Simulation summary

La6TeI10 (P-1, No. 2) was studied in r2SCAN+rVV10, where its formation energy equals -1.6 eV/atom. Cu2SiTe3 (Cc, No. 9) was studied in HSE06, where its theoretical band gap equals 0.9 eV. KLiMgTe2 (100) (I-4m2, No. 119) (against: InP) was studied in HSE06, as a correction to r2SCAN+rVV10, where its ionisation energy by HSE06 equals 5.26 eV and its electron affinity by HSE06 equals 2.26 eV. Within r2SCAN, Pd3B (11-20) (P6322, No. 182) is found to have an adsorption energy of whole CO2 in r2SCAN of -0.22 eV. Within r2SCAN, Mg6Cd2Ti4O7 (P-3m1, No. 164) is found to have a formation energy of -2.2 eV/atom. SrNiSi4O10 (P4/ncc, No. 130) (non-spin-polarized) was studied in r2SCAN+U, where its volume equals 13 Å³/atom. Within HSE06, as a correction to r2SCAN, the (101) surface of Li2VF6 (P2/m) is found to have an ionisation energy by HSE06 of 8.97 eV and an electron affinity by HSE06 of 5.98 eV. Within an optimally tuned hybrid (PBE-based), K6Si2H5S4F (P21, No. 4) is found to have a theoretical excess of the least direct gap over the band gap, by the optimally tuned hybrid of 0.00 eV, a tuned share of exact exchange at short range of 45.5 % and a spread of the Wannier function that it's tuned on of 3.05 Å². Within r2SCAN+U, Mg24CrV5O30 (C2/m, No. 12) is found to have a bulk modulus of 170 GPa. Within HSE06, YAlN2 (Pnma, No. 62) is found to have a theoretical band gap of 1.9 eV. Within r2SCAN, Y10AlGe5 (Amm2, No. 38) is found to have a formation energy of -0.8 eV/atom. Within an optimally tuned hybrid (PBE-based, with a spin-orbit correction), Cs2Cu2TiGeO6 (P2/c, No. 13) is found to have a theoretical excess of the least direct gap over the band gap, by the optimally tuned hybrid of 0.24 eV. Ag2BeSnO4 (I-4, No. 82) was studied in DD-r2SCANH with spin-orbit coupling, where its theoretical band gap equals 1.8 eV. La2Pt5Bi3 (121) (Ibam, No. 72) was studied in r2SCAN, where its work function equals 3.1 eV. Within r2SCAN, SrLaSnSbO7 (010) (Imma, No. 74) is found to have an ionization potential of 5.4 eV. Within the study of doping limits (r2SCAN, against HSE06's band edges), K2SnO2 (P212121, No. 19) is found to have a p-type doping limit above the valence-band top of 0.01 eV and a n-type doping limit below the conduction-band bottom of 0.46 eV.